Calculated properties

Ta (space group Im-3m), randomly placed Pd atoms on Ta sites, 3.0 per 100 lattice sites
functional: PBEsol
closest Pd···Pd contact: 2.89 Å
d_min(Pd–Ta): 2.77 Å
closest Ta···Ta contact: 2.77 Å